{"formula": "TaFeIrNi", "sg": "Pmmm", "xc": "PET-OMat-S (machine-learned potential)", "lowest optical phonon frequency at Γ (imaginary shown as negative) [cm-1]": 125.4}
{"formula": "Pb3SeTe2", "sg": "I4/mmm, no. 139", "xc": "r²SCAN", "lowest optical phonon frequency at Γ (imaginary shown as negative) [cm-1]": -48.76}
{"formula": "Ba2YNbO6", "sg": "Fm-3m", "case": "+2.4% biaxial strain in the (001) plane", "xc": "PBEsol", "lowest optical phonon frequency at Γ (imaginary shown as negative) [cm-1]": -100.4}
{"formula": "Ti2HfZrRh12", "sg": "I4/mmm, no. 139", "xc": "PET-OMat-S (machine-learned potential)", "lowest optical phonon frequency at Γ (imaginary shown as negative) [cm-1]": 100.3}
{"formula": "BeHgZn2Te4", "sg": "R3m, no. 160", "xc": "PBEsol", "lowest optical phonon frequency at Γ (imaginary shown as negative) [cm-1]": 22.79}
{"formula": "In2S2Se", "sg": "R-3m, no. 166", "xc": "r2SCAN+D3(BJ)", "lowest optical phonon frequency at Γ (imaginary shown as negative) [cm-1]": -51.35}
{"formula": "Al7N2P2As3", "sg": "Cm, no. 8", "xc": "SevenNet-0 (machine-learned potential)", "lowest optical phonon frequency at Γ (imaginary shown as negative) [cm-1]": 79.54}
{"formula": "NbAu4", "sg": "I4/m", "xc": "HSE06", "lowest optical phonon frequency at Γ (imaginary shown as negative) [cm-1]": 81.80}
{"formula": "CsAsH", "sg": "C2/m, no. 12", "xc": "PBEsol", "lowest optical phonon frequency at Γ (imaginary shown as negative) [cm-1]": 47.87}
{"formula": "C3H20N4S10", "sg": "Fmm2", "case": "at 1 GPa", "xc": "r2SCAN+D3(BJ)", "lowest optical phonon frequency at Γ (imaginary shown as negative) [cm-1]": 22.41}
{"formula": "C2H6O6", "sg": "P2_1/c, no. 14", "case": "at p = 6 GPa", "xc": "PET-MAD-S 1.6+D3(BJ) (machine-learned potential)", "lowest optical phonon frequency at Γ (imaginary shown as negative) [cm-1]": 72.23}
{"formula": "Hf2Zr2Al3", "sg": "P6/mmm, no. 191", "xc": "N12", "lowest optical phonon frequency at Γ (imaginary shown as negative) [cm-1]": 123.1}